Simulation summary

atomic F adsorbed on a free monolayer of WS2 (coverage 0.72 per nm²) was studied in ωB97M-V//r2SCAN+rVV10 (remark: not checked against measurements), where its ΔE_ads (negative means binding) equals -0.91 eV and its binding energy relative to ½ F2 (negative = more stable than ½ F2) equals -0.09 eV.

B2H6/Si(100)-(2×1)-H (one H bonded to each dimer atom) (molecularly adsorbed at 0.85 per nm²) was studied in ωB97M-V//r2SCAN+rVV10 (remark: not checked against measurements), where its ΔE_ads (negative means binding) equals -0.26 eV.

Within rev-vdW-DF2//r2SCAN+rVV10, N2O on amorphous SiO2 with 4.1 Si-CH3 groups/nm² (molecularly adsorbed at 0.69 per nm²) (remark: not checked against measurements; one small patch, and a learned potential made the glass) is found to have a ΔE_ads (negative means binding) of -0.28 eV.

Within RPA@PBEsol//r2SCAN+rVV10, NH3 adsorbed on bare hexagonal La2O3(0001) (coverage 0.83 per nm², intact) (remark: not checked against measurements) is found to have a ΔE_ads (negative means binding) of -0.63 eV.

AlCl3 adsorption on TiN(111) carrying a complete O overlayer in the positions of the next N plane (molecularly adsorbed at 1.08 per nm²) was studied in vdW-DF2 (remark: not checked against measurements; an idealized termination; counts from the monomer, though the vapour can be largely dimers; a bond of the surface opens), where its ΔE_ads (negative means binding) equals -1.89 eV.

Within rev-vdW-DF2, surface-bound SiBr2Cl2 on silicon-terminated Mo5Si3(110) (remark: this method missed its lab check) is found to have a binding energy to the surface (negative if bound) of -0.47 eV and a ΔEf [HCl(g)/SiH4(g)/HBr(g)/H2(g) reference] of -3.53 eV.

CH3CH2CHCH2 adsorbed on Ru(10-15) was studied in rev-vdW-DF2 (remark: this method missed its lab check), where its binding energy to the surface (negative if bound) equals -2.00 eV and its formation energy (reference species: CH4(g), H2(g)) equals 1.47 eV.

Within r2SCAN+rVV10, TiCl4 adsorbed on Co(0001), with a full layer of H in fcc hollows (coverage 1.19 per nm², intact) (remark: not checked against measurements) is found to have a ΔE_ads (negative means binding) of -0.47 eV.

MeNH2 adsorbed on bare cubic TaN(100), distorted (molecularly adsorbed at 0.65 per nm²) was studied in rev-vdW-DF2 (remark: the same calculation in r2SCAN+rVV10 missed its lab check; the thin slab distorts; the surface is metastable, as it has a lower form), where its ΔE_ads (negative means binding) equals -1.47 eV.

HfBr4 adsorbed on hydroxylated m-HfO2(-111), 2.3 terminal + 2.3 bridging OH nm⁻² (molecularly adsorbed at 0.76 per nm²) was studied in HSE06-D3//r2SCAN+rVV10 (remark: not checked against measurements; at best metastable, as a reacted form is lower in r2SCAN+rVV10; a bond of the surface opens), where its ΔE_ads (negative means binding) equals -3.39 eV.

Within optB88-vdW//rev-vdW-DF2, HCl(ads) on (Co,Si)-terminated CoSi(100) (Si precoverage = 16.2 atoms/nm²) (lateral cell area: 1.17 nm²) (remark: the same calculation in rev-vdW-DF2 missed its lab check on clean surfaces; the surface itself rearranges; the layer rearranges into a lower form than its reference; the layer is metastable) is found to have a binding energy to the surface (negative if bound) of -0.86 eV.

Within r2SCAN+rVV10, Hf(OMe)4 adsorbed on bare β-Mo2N(001) (molecularly adsorbed at 0.69 per nm²) (remark: this method missed its lab check; counts from the monomer, though the vapour can be largely dimers; the surface is metastable, as it has a lower form) is found to have a ΔE_ads (negative means binding) of -4.29 eV.

Sn(iPr)(NMe2)3 adsorbed on hydroxylated α-Al2O3(0001), with 15.3 bridging OH per nm² (molecularly adsorbed at 0.73 per nm²) was studied in ωB97M-V//r2SCAN+rVV10 (remark: not checked against measurements), where its ΔE_ads (negative means binding) equals -1.12 eV.

Within rev-vdW-DF2, atomic Br adsorbate/Al3Sc(111) (mixed Al/Sc termination) (remark: this method missed its lab check) is found to have a binding energy to the surface (negative if bound) of -3.55 eV and a formation energy (reference species: HBr(g), H2(g)) of -1.87 eV.

H2S adsorbed on Mo(110), with half a layer of O in threefold hollows (2×1) (coverage 0.89 per nm², intact) was studied in RPA@PBEsol//r2SCAN+rVV10 (remark: not checked against measurements; at best metastable, as a reacted form is lower in r2SCAN+rVV10), where its ΔE_ads (negative means binding) equals -0.65 eV.

Within r2SCAN+rVV10//rev-vdW-DF2, fluorine adatom on the aluminum-terminated Al3Ti(110) surface (remark: the same calculation in rev-vdW-DF2 missed its lab check) is found to have a binding energy to the surface (negative if bound) of -5.25 eV and a formation energy (reference species: HF(g), H2(g)) of -1.58 eV.

(dimethylamino)trimethylsilane adsorbed on clean W(110) (molecularly adsorbed at 0.88 per nm²) was studied in vdW-DF2 (remark: the same calculation in r2SCAN+rVV10 missed its lab check), where its ΔE_ads (negative means binding) equals -0.63 eV.

AlMe2(OiPr) adsorbed on bare MgO(100) (coverage 0.71 per nm², intact) was studied in ωB97M-V//r2SCAN+rVV10 (remark: not checked against measurements; counts from the monomer, though the vapour can be largely dimers), where its ΔE_ads (negative means binding) equals -2.69 eV.

HNMe2 adsorbed on hydroxylated anatase TiO2(001), with 4.7 terminal OH per nm² (molecularly adsorbed at 0.78 per nm²) was studied in HSE06-D3//r2SCAN+rVV10 (remark: not checked against measurements; the real surface's reconstruction is left out; at best metastable, as a reacted form is lower in r2SCAN+rVV10), where its ΔE_ads (negative means binding) equals -1.17 eV.

Co(acac)3 adsorbed on Al/Co-terminated CoAl(110) (acac: acetylacetonate) was studied in RPBE//rev-vdW-DF2 (remark: the same calculation in rev-vdW-DF2 missed its lab check), where its binding energy to the surface (negative if bound) equals 1.40 eV and its ΔEf [Co(s), CH4(g), H2O(g), H2(g) reference] equals 20.55 eV.

Within r2SCAN+rVV10, AlMe2Cl adsorbed on bare bixbyite In2O3(111) (molecularly adsorbed at 0.56 per nm²) (remark: not checked against measurements; counts from the monomer, though the vapour can be largely dimers) is found to have a ΔE_ads (negative means binding) of -3.10 eV.

Within r2SCAN+rVV10//rev-vdW-DF2, CH3OH adsorbed on Ir(111) (remark: the same calculation in rev-vdW-DF2 missed its lab check) is found to have a binding energy to the surface (negative if bound) of -0.90 eV and a formation energy relative to CH4(g), H2O(g) and H2(g) of 0.38 eV.

AlH(CH3)2/θ-CuAl2(001) (Al-terminated) was studied in rev-vdW-DF2 (remark: this method missed its lab check), where its binding energy to the surface (negative if bound) equals -1.53 eV and its formation energy (reference species: Al(s), CH4(g), H2(g)) equals 0.26 eV.

Within ωB97M-V//r2SCAN+rVV10, SiMe3(NMe2) adsorbed on bare InP(110) (coverage 0.68 per nm², intact) (remark: the same calculation in r2SCAN+rVV10 missed its lab check) is found to have a ΔE_ads (negative means binding) of -1.30 eV.

Ru(tmm)(CO)3 adsorbed on Al-terminated RuAl(100) (tmm: trimethylenemethane) was studied in optB88-vdW//rev-vdW-DF2 (remark: the same calculation in rev-vdW-DF2 missed its lab check), where its binding energy to the surface (negative if bound) equals -1.71 eV and its ΔEf [Ru(s), CH4(g), H2O(g), H2(g) reference] equals 8.23 eV.

EtSH adsorbed on hydroxylated wurtzite ZnO(10-10), with 3.0 terminal OH, 3.0 bridging OH and 3.0 H2O per nm² (coverage 0.75 per nm², intact) was studied in r2SCAN+rVV10 (remark: not checked against measurements; at best metastable, as a reacted form is lower in r2SCAN+rVV10), where its ΔE_ads (negative means binding) equals -0.54 eV.

Within RPA@PBEsol//r2SCAN+rVV10, AlMe2Cl adsorbed on a free monolayer of h-BN (molecularly adsorbed at 0.74 per nm²) (remark: not checked against measurements; counts from the monomer, though the vapour can be largely dimers) is found to have a ΔE_ads (negative means binding) of -0.43 eV.

Within HSE06-D3//r2SCAN+rVV10, Ru(acac)3 adsorbed on hydroxylated monoclinic ZrO2(-111), with 4.5 bridging OH per nm² (molecularly adsorbed at 0.56 per nm²) (remark: not checked against measurements; partly dissociated, with a bond stretched by over 18%; a bond of the surface opens) is found to have a ΔE_ads (negative means binding) of -2.27 eV.

disilazane adsorbed on bare Cu(111) (molecularly adsorbed at 1.14 per nm²) was studied in vdW-DF2 (remark: the same calculation in r2SCAN+rVV10 missed its lab check), where its ΔE_ads (negative means binding) equals -0.40 eV.

Within r2SCAN+rVV10//rev-vdW-DF2, surface-bound C2H6 on silicon-terminated NbSi2(10-12) (remark: the same calculation in rev-vdW-DF2 missed its lab check) is found to have a binding energy to the surface (negative if bound) of -0.23 eV and a formation energy (reference species: CH4(g), H2(g)) of 0.58 eV.

NO adsorbed on bare AlN(10-10) (coverage 1.08 per nm², intact) was studied in r2SCAN+rVV10 (remark: not checked against measurements), where its ΔE_ads (negative means binding) equals -1.62 eV.

ZrCl4 adsorbate on a clean TiSi2(001) substrate (C54 phase) (molecularly adsorbed at 0.64 per nm²) was studied in rev-vdW-DF2 (remark: not checked against measurements; partly dissociated, with a bond stretched by over 18%; the thin slab distorts; the surface is metastable, as it has a lower form), where its ΔE_ads (negative means binding) equals -3.83 eV.